Calculated properties

CAM-B3LYP predicts that CrHfF6 [I4/mmm, #139] (under 6 GPa pressure) has a magnetization M of 0.5 μB per atom.

r2SCAN predicts that CrCu3 [Pm-3m] (remark: not the ground state) has a ρ of 7.994 g/cm^3, an avg. NN distance rNN of 2.612 Å, a unit-cell edge length a of 3.694 Å and an average distance from the Cu site to its 12 nearest neighbors of 2.612 Å.